An In atom (bonded to 5 O; to 4 O without the defect; 3.01 Å from the defect) at interstitial H (charge -1; as a hydroxyl; nearest metals Zn at 2.3 Å, Zn at 2.4 Å, Ga at 3.0 Å, In at 3.0 Å and Zn at 3.0 Å) in a-InGaZnO4 (low density, 5.53 g/cc) was studied in r2SCAN meta-GGA (remark: such values missed their lab check, which had only other elements; a learned potential made the glass; metals trap two of the electrons, and in HSE06 such forms are almost never as stable as charge +1; includes a lasting rearrangement of the glass), where its C_Q(¹¹⁵In) equals 202 MHz and its quadrupolar asymmetry equals 0.63.